Computed values

At the PBE level, rutile HfO2 (+3% uniaxial strain along [110], other dimensions held) shows an electron band mass of 0.73 m_e.

According to GLLB-SC, B2 RbCl (+1% biaxial strain in the (110) plane, other dimensions held) has an electron band mass of 0.42 m_e. In the lab, unstrained RbCl (Fm-3m) shows an electron mass of 1.03 m_e (polaron mass, cyclotron resonance).

According to PBEsol, In4Al2P5Sb (Pm) (-4.5% uniaxial strain along [001], other dimensions held) has an electron band mass of 0.14 m_e.

According to r2SCAN, In5ScN6 (P31m) (on the lattice of In5AlN6) has an electron band mass of 0.17 m_e.

According to PBE, SrPbZrTiO6 (F-43m) (remark: doubtful) has an electron band mass of 0.69 m_e.

According to LDA, SI2 (P4_2/mnm) (on the lattice of SeI2) (remark: doubtful) has an electron band mass of 0.29 m_e.

At the GLLB-SC level, ordered AlP0.75As0.25 (Amm2) shows an electron band mass of 0.32 m_e.

According to PBE, ordered In0.5Ga0.5P0.5As0.5 (I2_12_12_1) has an electron band mass of 0.02 m_e.

At the r2SCAN level, cubic SrZrO3 shows an electron band mass of 0.51 m_e.

According to PBEsol, SnWO5 (Pm) (-0.8% biaxial strain in the (001) plane) (remark: doubtful) has an electron band mass of 0.61 m_e.

According to PBEsol, GeSc2Se2Te2 (I-4m2) (+1% biaxial strain in the (001) plane) (remark: doubtful: the gap is so narrow that the bands may be inverted) has an electron band mass of 0.45 m_e.

At the PBE+D3(BJ) level, BiAlO3 (R-3c) shows an electron band mass of 0.47 m_e.

At the LDA level, ordered MoS1.5Se0.5 (C2/m) (remark: doubtful) shows an electron band mass of 0.56 m_e.

At the PBE level, Pb8S3Se5 (C2/m) (remark: doubtful) shows an electron band mass of 0.14 m_e.

At the LDA level, ordered InOCl0.5Br0.5 (Pmm2) shows an electron band mass of 0.27 m_e.

At the LDA level, ordered SrHf0.5Ti0.5O3 (Amm2) (+1% biaxial strain in the (001) plane) shows an electron band mass of 2.05 m_e.

At the WC level, a sheet of Bi2Te3 shows an electron band mass of 0.10 m_e.

At the LDA level, TlF (Pm-3m) shows an electron band mass of 0.17 m_e.

According to rev-vdW-DF2, AlB3N4 (Pmm2) has an electron band mass of 1.05 m_e.

According to GLLB-SC, Al2B2N3P (Pmm2) (at 2 GPa) has an electron band mass of 0.44 m_e.

At the PBEsol level, Ge3SiO8 (R-3) (-1.6% uniaxial strain along [1-100]) shows an electron band mass of 0.21 m_e.

According to PBEsol, MgZn2O3 (C2/m) (-0.8% uniaxial strain along [100]) has an electron band mass of 0.24 m_e.

According to PBE, BaSrZr2O6 (P4/mmm) has an electron band mass of 0.48 m_e.

At the PBEsol level, HgZn3S4 (P3m1) shows an electron band mass of 0.12 m_e.

At the PBEsol level, β-quartz GeO2 (P6222) shows an electron band mass of 0.39 m_e.

At the PBEsol level, LiNbCl6 (R-3) shows an electron band mass of 1.50 m_e.

According to PBEsol, SrHfTa2O8 (Cm) has an electron band mass of 1.02 m_e.

At the PBE+D3 level, La2S2Te (I4/mmm) (at 4 GPa) (remark: doubtful) shows an electron band mass of 0.42 m_e.

At the PBEsol level, 4H-SiC (P6_3mc) shows an electron band mass of 0.35 m_e. As measured, it has an electron mass of 0.36 m_e (4H, conductivity).

At the LDA level, InGaAl2O6 (Cm) (+1.5% biaxial strain in the (010) plane) shows an electron band mass of 0.29 m_e.

At the revPBE level, CaPbS2 (P4/mmm) shows an electron band mass of 0.17 m_e.

According to GLLB-SC, ScGe2SbSe5 (P3m1) (remark: doubtful) has an electron band mass of 0.59 m_e.